Simulation summary

* Mg2Ga [P-62c], at 8 GPa: DFT (r2SCAN) average DOS within approximately ±0.4 eV of the Fermi level 0.287 states/eV per atom
* HP-clinoenstatite MgSiO3, +3.6% shear deformation between [001] and [010]: DFT (r2SCAN) effective mass of electrons 0.42 m_0
* Co1 Ru3 Sc2 [R-3m]: DFT (PBEsol) average DOS within approximately ±0.2 eV of the Fermi level 0.924 states/eV per atom, near-EF spin polarization -23.37 %, largest on-site spin moment 0.578 μB, magnetocrystalline anisotropy per atom (positive favours an easy axis over an easy plane) 0.030 meV/atom, MAE density (easy axis if positive) 0.323 MJ/m³, orbital magnetic moment μL of the most magnetic species 0.066 μB
* Ge1 Mn2 Rh3 [P-3m1], P = 9 GPa: DFT (PBEsol) lattice parameter along the a axis 4.182 angstrom, cell parameter along the c axis 5.133 angstrom, mass per unit volume 10.49 g cm⁻³, mean nearest-neighbour distance 2.555 angstrom, shortest center-to-vertex distance in the Rh coordination polyhedron 2.553 angstrom, longest Rh bond length in the first coordination shell 2.576 angstrom
* Ge5 Pb1 [P21/m]: DFT (PBEsol) volume per atom 26 A^3/atom
* H2 Na2 Te1 [C2/c]: DFT (PBEsol) Debye temperature from elastic wave velocities 215.8 K
* Al1 Ba1 La1 S4 [P21/m]: DFT (r2SCAN) lattice parameter along the a axis 6.688 angstrom, length of lattice vector b 6.710 angstrom, cell parameter along the c axis 8.551 angstrom, mass per unit volume 3.924 g cm⁻³, mean nearest-neighbour distance 2.452 angstrom, β angle of the conventional unit cell 107.9 deg
* Mg1 Se2 Zn1 [Cm], Cm ordering: hybrid DFT (HSE06) configurational energy (Pmc21 ordering taken as zero) 1.837 meV/atom